Simulation summary

AlI2 adsorbed on Al/Ni-terminated NiAl(110) was studied in rev-vdW-DF2 (remark: some starts fell apart, so it may be short-lived), where its minimum bond length from adsorbed-species aluminum to surface nickel equals 2.42 angstrom, its shortest aluminum-aluminum bond from adsorbate to surface equals 2.83 angstrom and its Al-I bond length of the adsorbed species equals 2.57 angstrom.
Al(dmap) adsorbed on Ni(111) (dmap: 1-dimethylamino-2-propoxide) was studied in rev-vdW-DF2, where its minimum bond length from adsorbed-species aluminum to surface nickel equals 2.37 angstrom, its r_max(C–C), adsorbate-internal bonds equals 1.53 angstrom, its Al-O bond length of the adsorbed species equals 1.75 angstrom, its C-O bond length of the adsorbed species equals 1.41 angstrom, its Al-N bond length of the adsorbed species equals 2.11 angstrom and its longest C-N bond length in the adsorbate equals 1.49 angstrom.